Simulation summary

compound; case; theory; remark; ¹⁷O C_Q [MHz]; EFG tensor asymmetry
low-density amorphous InGaZnO₄ (4.75 g/cm³); "O atom (bonded to 1 In and 2 Ga; 3.86 Å from the defect) at interstitial H (charge -1; as a hydroxyl; nearest metals Ga at 2.4 Å, In at 2.5 Å, Zn at 2.7 Å, In at 2.9 Å and In at 3.0 Å)"; r2SCAN meta-GGA; "such values missed their lab check; a learned potential made the glass; metals trap two of the electrons, and in HSE06 such forms are almost never as stable as charge +1; the sign means little, as η is near 1"; 5.26; 0.90